Relaxed structures from a DFT study of the aqueous cleavage of the Si-C bond of Si(OH)F2-CH2SiH3 (a cluster model of SiC or SiCO) by OH⁻ with N(CH3)4⁺; 3 further explicit waters, its parts already together

They can include metastable forms and fragments. Learned potentials proposed many of the starting structures.

The reactants' complex (5 C, 2 F, 25 H, 1 N, 5 O and 2 Si atoms, singlet), relaxed in B3LYP-D4 in a continuum of water:
40
pbc="F F F"
O -1.847 -0.334 0.149
Si -2.177 -0.793 -1.318
F -2.422 0.498 -2.287
F -3.637 -1.52 -1.394
C -0.983 -1.899 -2.187
Si -0.555 -3.526 -1.361
O -1.773 2.201 1.002
C 1.758 1.491 1.024
N 2.089 1.097 -0.385
C 3.405 1.698 -0.776
C 1.017 1.594 -1.308
C 2.172 -0.397 -0.478
O -1.428 0.984 3.536
O -3.741 -0.45 2.13
O -0.435 -1.277 2.196
H -1.815 1.28 0.616
H -1.385 -2.12 -3.192
H -0.043 -1.338 -2.334
H -1.782 -4.308 -1.058
H 0.306 -4.347 -2.252
H 0.177 -3.301 -0.09
H -2.676 2.542 0.924
H 2.555 1.126 1.682
H 0.8 1.037 1.297
H 1.69 2.584 1.072
H 3.325 2.789 -0.7
H 4.177 1.321 -0.095
H 3.628 1.402 -1.808
H 0.065 1.156 -0.994
H 1.266 1.285 -2.329
H 0.974 2.687 -1.235
H 1.2 -0.815 -0.199
H 2.42 -0.669 -1.511
H 2.951 -0.746 0.209
H -1.547 1.537 2.732
H -0.998 0.174 3.18
H -3.226 0.001 2.822
H -3.116 -0.446 1.362
H -0.9 -0.979 1.365
H 0.509 -1.22 1.993

The products' complex (5 C, 2 F, 25 H, 1 N, 5 O and 2 Si atoms, singlet), relaxed in B3LYP-D4 in a continuum of water:
40
pbc="F F F"
O 1.467 -1.507 2.143
Si -0.13 -1.936 2.47
F -0.16 -2.778 0.942
F -0.083 -1.112 3.964
C -2.607 -0.883 -1.38
Si -2.602 -0.258 -3.14
O 1.025 -2.548 -1.553
C 0.734 0.768 -0.704
N 0.53 2.092 -0.029
C 1.132 2.049 1.343
C -0.938 2.377 0.077
C 1.191 3.169 -0.834
O -0.458 -3.365 3.281
O -1.377 -0.936 1.971
O 3.191 -1.725 0.04
H 1.865 -0.966 2.84
H -1.702 -1.478 -1.183
H -2.63 -0.036 -0.677
H -1.409 0.588 -3.407
H -2.587 -1.387 -4.109
H -3.812 0.563 -3.418
H 1.88 -2.272 -1.155
H 0.239 -0.004 -0.109
H 0.296 0.817 -1.706
H 1.81 0.571 -0.763
H 2.202 1.834 1.245
H 0.978 3.024 1.82
H 0.636 1.258 1.915
H -1.069 3.348 0.569
H -1.363 2.397 -0.933
H -1.403 1.581 0.669
H 0.739 3.184 -1.832
H 2.262 2.944 -0.902
H 1.034 4.129 -0.328
H -3.489 -1.516 -1.193
H -0.554 -4.126 2.691
H 0.456 -2.634 -0.765
H -1.678 -1.112 1.069
H 2.579 -1.672 0.816
H 3.806 -2.442 0.254

An intermediate (5 C, 2 F, 25 H, 1 N, 5 O and 2 Si atoms, singlet), relaxed in B3LYP-D4 in a continuum of water:
40
pbc="F F F"
O 1.512 -2.56 2.48
Si 0.324 -2.305 1.307
F 0.548 -3.946 0.725
F 0.234 -0.648 1.828
C -1.483 -2.621 1.699
Si -2.642 -2.415 0.251
O 0.779 -1.727 -0.223
C -0.875 0.788 -2.244
N -0.825 2.078 -1.482
C -1.736 3.078 -2.129
C -1.264 1.843 -0.068
C 0.578 2.604 -1.487
O 2.2 1.26 1.659
O 3.467 -0.731 3.252
O 2.91 -0.062 -0.694
H 1.863 -3.463 2.465
H -1.83 -1.945 2.497
H -1.602 -3.656 2.059
H -2.223 -3.246 -0.91
H -4.03 -2.824 0.607
H -2.703 -1.003 -0.205
H 0.909 -2.445 -0.859
H -0.22 0.065 -1.747
H -0.536 0.978 -3.269
H -1.909 0.424 -2.244
H -2.756 2.676 -2.118
H -1.399 3.24 -3.16
H -1.687 4.013 -1.559
H -1.203 2.793 0.476
H -2.297 1.476 -0.082
H -0.603 1.097 0.387
H 1.228 1.863 -1.011
H 0.884 2.771 -2.527
H 0.599 3.546 -0.927
H 1.409 0.692 1.769
H 2.567 0.936 0.806
H 2.793 -1.406 3.012
H 3.159 0.063 2.765
H 2.156 -0.682 -0.53
H 3.706 -0.6 -0.571
